DFT results

orthorhombic germylpotassium [Pnma], (3 1 0) slab by r2SCAN → surface energy 0.17 J/m²
triclinic Fe4Si5O44P11 [P1], (1 1 0) slab by r2SCAN+U (remark: may be polar) → surface energy 1.10 J/m²